Crystal & Symmetry & Functional & Lowest zone-center optical phonon frequency (negative if imaginary) [cm^-1] \\
\hline
Pd5Ag7 & C2/m & DFT-PBEsol & 57.87 \\
ScPtAgZn & F-43m, No. 216 & DFT-PBEsol & 88.79 \\
ordered Cd0.8Zn0.2S0.8Te0.2 & R3m, No. 160 & PET-OMAD-S+D3(BJ) (machine-learned potential) & 21.09 \\
ordered AlP0.2Sb0.8 & I-4, No. 82 & DFT-PBEsol & 80.04 \\
Co2PdNi2 & R-3m, No. 166 & DFT-PBEsol & 75.47 \\
Ca2Al3 & Fdd2, No. 43 & DFT-PBEsol & 113.5 \\
TaNi7As2 & I4/mmm, No. 139 & MACE-MPA-0 (machine-learned potential) & 81.47 \\
InAl2NAs2 & P3m1, No. 156 & PET-OMat-S (machine-learned potential) & 53.04 \\
Ag2Cu7 & R-3, No. 148 & PET-OMat-S (machine-learned potential) & 74.52 \\
FeCo2Ni4 & R3m & MACE-MPA-0 (machine-learned potential) & 65.28 \\
Nb6CP2 & C2/m, No. 12 & SevenNet-l3i5 (machine-learned potential) & 94.41 \\
AuAlS2 & R-3m, No. 166 & DFT-PBEsol & 88.24 \\
Rh6Zn5B & Immm, No. 71 & PET-OMat-S (machine-learned potential) & -104.5 \\
TiCu2Al & P63/mmc, No. 194 & PET-OMAD-S (machine-learned potential) & 106.3 \\
Ta8Pd & I4/mmm, No. 139 & MACE-MPA-0 (machine-learned potential) & 71.91 \\
Cs2TeO2F4 & C2/m, No. 12 & SevenNet-l3i5 (machine-learned potential) & 33.94 \\